Simulation summary

crystal	symmetry	system	method	formation energy per atom [eV atom⁻¹]
Mo₃N₄Ti	P6̄m2	-	DFT (PBE)	-0.7
1T-chromium ditelluride	-	two-dimensional crystal, 1 layer	rev-vdW-DF2	0.0